Crystal	Symmetry	Case	Method	Remark	Result
Bi2Sb2Te3	R-3m	(11-20) surface, 10.9 Å film	HSE06	-	theoretical Eg 0.00 eV
RhSbS₃	P2₁/m, no. 11	-	PET-MAD-S 1.6+D3(BJ) (machine-learned potential)	-	formation energy per atom -0.51 eV atom⁻¹
Ca2Rh4InSb3	C222	Pb substituting for Sb (4-fold site), 1 in 9	SevenNet-0 (machine-learned potential)	-	substitution energy E_sub 0.76 eV
Y₂ScAlN₄	I4̄, no. 82	neutral scandium antisite on the yttrium site (site 1 of 2), 40-atom cell, from the pure elements	r2SCAN	-	E_f -0.30 eV
Pt₄AuCu	P4/mmm, no. 123	neutral copper vacancy, 24-atom cell, from the pure elements	r2SCAN+SOC	doubtful: it includes the strain energy of another functional's geometry	E_f 1.51 eV
Mg2Sc2Ir4B	I4/mmm	-	GAM	doubtful: it includes the strain energy of another functional's geometry	formation energy per atom -0.42 eV atom⁻¹
UCuBi₂(100) surface	P4/nmm, no. 129	6.8 Å film	LDA	not the ground state	net magnetic moment μ 0.56 μ_B/atom
Ta₂Mo	C2/m, no. 12	iron substituting for molybdenum, 1 in 12	MACE-MPA-0 (machine-learned potential)	-	substitution energy E_sub 0.58 eV
MgY2Zn2Cd2	C2/m	-	r2SCAN	-	crystal density 6.001 g/cm³; ⟨dNN⟩ 2.753 Å; lattice parameter a 10.62 Å; b-axis length 4.641 Å; unit cell dimension c 6.605 Å; lattice parameter β (conventional cell) 108.5 degrees
BaNi₃	P6₃/mmc, no. 194	-	PET-OMat-S (machine-learned potential)	-	polycrystalline shear modulus in the Voigt-Reuss-Hill approximation 28.62 GPa; VRH-averaged elastic modulus E 75.19 GPa; C11 165.1 GPa; C12 57.42 GPa; C13 21.60 GPa; C33 102.3 GPa
KLiS(100) surface	P4/nmm, no. 129	4.3 Å film	HSE06	-	theoretical minimum direct energy gap 2.678 eV
CoNi₂Cu₃Al₆	Cmmm, no. 65	neutral nickel antisite on the copper site (next to 8 Al, 3 Cu and 3 Ni), 24-atom cell	r2SCAN+rVV10	-	density of states within about 0.4 eV of the Fermi energy 0.299 states/eV per atom; spin polarisation in the vicinity of the Fermi level -9.10 %; net spin magnetization integrated over the cell 1.919 Bohr magnetons; largest on-site spin moment 1.020 Bohr magnetons
Hf₂TiWNi₂Si₆	Cm, no. 8	-	r2SCAN	-	crystal density 8.194 g/cm³; ⟨dNN⟩ 2.490 Å; lattice parameter a 7.372 Å; b-axis length 7.247 Å; unit cell dimension c 6.885 Å; lattice parameter β (conventional cell) 105.5 degrees
FePd2Zn	-	(110) film, about 8 Å thick, with Ag for the outermost Zn	HSE06	-	net magnetic moment μ 0.94 μ_B/atom
Ba2AuSb	-	(110) film, about 12 Å thick (on the ordered crystal's own axes)	PBEsol	-	IP 3.08 eV
La₂Sc₃(112̄0) surface	R3̄m, no. 166	6.8 Å film	r2SCAN+SOC	-	workfunction 2.95 eV